First-principles data

Q: What does optPBE-vdW give for CuAgIrBr₆ (copper silver iridium bromide) in R3 (+2.4% biaxial strain in the (0001) plane, other dimensions held) (remark: doubtful: the smearing may have much effect on the result)?
A: The spin polarisation in the vicinity of the Fermi level is -38.48 % and the largest on-site spin moment is 0.296 Bohr magnetons.

Q: What does r2SCAN+SOC give for NpN (neptunium nitride) in P6₃mc (remark: doubtful: it includes the strain energy of another functional's geometry)?
A: The energy relative to the rock-salt phase is 117.7 meV/atom.